gaseous ZnH2, name: zinc dihydride by binary-encounter-Bethe (BEB) theory on Hartree-Fock orbitals with an ωB97M-V threshold (remark: not checked against measurements) => electron-impact ionization rate coefficient (Maxwellian electrons, kT = 2 eV) 1.1e-16 m³/s, electron-impact ionization rate coefficient (Maxwellian electrons, kT = 3 eV) 9.4e-16 m³/s, electron-impact ionization rate coefficient (Maxwellian electrons, kT = 5 eV) 6e-15 m³/s, electron-impact ionization rate coefficient (Maxwellian electrons, kT = 10 eV) 2.9e-14 m³/s
interstitial oxygen in low-density amorphous InGaZnO4 (5.24 g/cm³), at a site where it rests at charge 0 as a peroxide ion, with O bonded to Ga at 1.93 Å, In at 2.28 Å, and O bonded to Zn at 1.96 Å, In at 2.22 Å by HSE06 (relaxed in HSE06) (remark: a learned potential made the glass; not checked against measurements, and a related check on crystals missed; one site in one model; a lower form of another sort isn't counted) => transition level below conduction band (0/-1) 0.59 eV, transition level below conduction band (-1/-2) 1.25 eV, transition level above valence band (0/-1) 1.90 eV, transition level above valence band (-1/-2) 1.24 eV
clean ruthenium (0001) surface, bis(ethylcyclopentadienyl)ruthenium adsorbed on a full inhibitor layer of iodoethane (bound by EtI → C2H4* + I* + ½ H2; 2.5 per nm²), 1.57 nm² cell by transition-state theory on r²SCAN+rVV10 (remark: not checked against measurements; with estimated vibrations) => Arrhenius activation energy of molecular desorption (250 °C) 0.87 eV, log10 of the prefactor of molecular desorption in s⁻¹ (250 °C) 18.2, log10 of the rate constant of molecular desorption in s⁻¹ (150 °C) 7.9, log10 of the rate constant of molecular desorption in s⁻¹ (250 °C) 9.9, log10 of the rate constant of molecular desorption in s⁻¹ (350 °C) 11.2
aqueous HO2⁻ etch step that breaks the Si-Ge bond of the SiGe model cluster Si(GeH3)(OH)2-GeH3 but not the etchant's O-O bond, 3 further explicit waters, etchant at 1 mol/L, associative path by LC-ωPBE-D3(BJ)/SMD//B3LYP-D4 (remark: this method missed its lab check; the change with temperature is unreliable; ωB97M-V's barriers for Ge and SiGe are far above those from measured etch rates) => log10 of the Eyring rate per bond in s⁻¹ (80 °C, 1 mol/L of etchant) 6.2
Hf in place of one Ni atom 0.7 Å below the Si-terminated NiSi2(111) surface by rev-vdW-DF2 (remark: this method missed its lab check on pure metals) => substitution energy (Hf taken from solid Hf, Ni returned to ferromagnetic solid Ni) 1.28 eV
initially clean α-Al2O3(0001) surface with 7.3 O atoms per nm² each replaced by 2 Cl, 1.37 nm² cell by r²SCAN+rVV10 (remark: a rebuilt layer, which a real surface needn't reach) => number of broken back bonds in the cell 6
a-Si3N4 with coverages of 4.3 nm⁻² for F and 4.3 nm⁻² for NH, etch step F2(g) → F (on a further H) + F (on a further N), with the surface's N-H parted, which frees HF (the first reaction of F2 near the Si-N back bond of (*N)3SiF), at a site with one N that starts bonded to Si at 1.74, Si at 1.77 and Si at 1.79 Å, 1.16 nm² cell by r²SCAN+rVV10 (remark: not checked against measurements; its edge-sharing tetrahedra may be unusually reactive; one patch of a glass that a learned potential made; one site of one small amorphous model; the surface is metastable, as it has a lower form) => reaction energy (from the separated reactants to the product) -2.04 eV
an O vacancy holding one H in amorphous In-Ga-Zn oxide (In:Ga:Zn = 5:1:3), charge 0, with H bonded to In at 1.85 Å, and 2.59 Å from the nearest O by r2SCAN (remark: a learned potential made the glass) => Bader charge of H -0.45 e
pre-reactive complex for the oxidative addition reaction Pt(CH3)2(CO) + Si2H6 → Pt(SiH3)2(CH3)2(CO) in the gas phase, singlet by ωB97M-V//ωB97X-D3(BJ) (remark: not checked against measurements) => enthalpy at 298 K relative to the separated reactants -95.4 kJ/mol
aqueous Si–O hydrolysis (cluster: Si(OH)3-OSi(OH)3, model for: SiO2, reagent: H2O, assisting species: H3PO4), 3 further explicit waters, etchant at 1 mol/L, associative path by ωB97M-V/SMD//B3LYP-D4 (remark: this method missed its lab check; a structure keeps a stray imaginary mode) => Gibbs energy of the second intermediate relative to the separated reactants (adduct, 25 °C) 77.4 kJ/mol
Σ41 (910)[001] symmetric tilt grain boundary in bcc Mo by PBEsol (remark: not checked against measurements; may depend on the cell's size) => work of separation 5.66 J/m²
substitutional N at the O site in amorphous Ga2O3, at an O site originally bonded to Ga at 1.86 Å, Ga at 1.89 Å, Ga at 1.96 Å, Fermi level at the conduction band minimum, against ½N2 and ½O2 by r2SCAN (remark: a learned potential made the glass; not checked against measurements, and a related check on crystals missed; a single hole may be bound too weakly; one site in one model) => formation energy (charge 0) 4.46 eV